Simulation summary

Q: What does BLYP give for MnPdPt4 [C2/m] (remark: not the ground state; doubtful: it includes the strain energy of another functional's geometry)?
A: The energy of mixing from MnPt5 and MnPd5 in the C2/m structure is -2.560 meV/atom.